- Mg4Te3Se (space group P-4m2), temperature: 300, mass of: Se, mass: 127.6: Boltzmann equation in r2SCAN+rVV10, with Se's mass set to 127.6 r2SCAN Boltzmann-transport lattice thermal conductivity κ$_{lat}$ at room temperature, averaged over x, y and z, with the mass of one element artificially changed 11.70 W m-1 K-1, r2SCAN Boltzmann-transport lattice thermal conductivity κ$_{l}$ along the best-conducting direction at room temperature after mass substitution on one element 12.35 W m-1 K-1, r2SCAN BTE phonon thermal conductivity κ$_{ph}$ in the direction of poorest heat conduction at room temperature, with one element assigned a different mass 10.41 W m-1 K-1, κ$_{lat}$ anisotropy ratio (max/min) at room temperature from the r2SCAN phonon BTE with mass substitution on a single element 1.19, isotopically pure average lattice thermal conductivity at room temperature (r2SCAN, BTE, one element's mass changed) 12.27 W m-1 K-1, mean fractional linewidth ⟨Γ/ω⟩ at room temperature from the phonon BTE (r2SCAN, one element assigned a different mass) 0.90 %